First-principles data

Q: What does rev-vdW-DF2 give for one Rh atom in Pd(111) (substitutional site, top surface layer)?
A: The signed vertical distance of Rh above the clean slab's top atoms is -0.13 angstrom, the off-site displacement of Rh is 0.13 angstrom, the r(Rh–nearest Pd) is 2.67 angstrom, the QTAIM charge of Rh is 0.07 e and the maximum host-atom displacement is 0.03 angstrom.

Task: estimate the rev-vdW-DF2 result for Rh substituting for one Ni atom at a depth of 4.3 Å in Al-terminated NiAl(100).
Answer: signed vertical distance of Rh above the clean slab's top atoms -4.27 angstrom, off-site displacement of Rh 0.03 angstrom, r(Rh–nearest Al) 2.53 angstrom, r(Rh–nearest Ni) 2.87 angstrom, QTAIM charge of Rh -2.51 e and maximum host-atom displacement 0.07 angstrom